{"formula": "Al₆Ni(112̄0) surface", "sg": "R3̄m, no. 166", "case": "d_slab = 7.0 Å", "xc": "LDA", "E_vac − E_F [eV]": 4.17}
{"formula": "Si₂TaTi(100) surface", "sg": "Cmmm, no. 65", "case": "d_slab = 5.4 Å", "xc": "PBE", "E_vac − E_F [eV]": 4.15}
{"formula": "ordered W₀.₅Mo₀.₅(010) surface", "sg": "Cmmm, no. 65", "case": "d_slab = 6.7 Å", "xc": "PW91", "E_vac − E_F [eV]": 4.80}
{"formula": "CeTe3", "sg": "Cmcm", "case": "sheet, 1 layer", "xc": "LDA", "remark": "doubtful", "E_vac − E_F [eV]": 4.97}